Simulation summary

compound  space group  functional  remark  result
trigonal BaWCu₂  No. 164  r2SCAN meta-GGA  the magnetic order is undecided  largest atomic moment 0.04 μB; magnetisation 0.00 T; size of the spin polarisation at Fermi level 5 %
triclinic Li₂Mn₂F₇  No. 2  r²SCAN+U  the magnetic order is undecided  largest atomic moment 4.13 μB; magnetisation 0.76 T; lead of parallel spins over the best other order 0.0 meV per magnetic atom
rhombohedral PdTiO₂  No. 166  r²SCAN+U  -  largest atomic moment 0.37 μB; magnetisation 0.00 T; size of the spin polarisation at Fermi level 51 %
Cs12Ba6MnMo11O48  P1  r²SCAN+U  the magnetic order is undecided  largest atomic moment 0.83 μB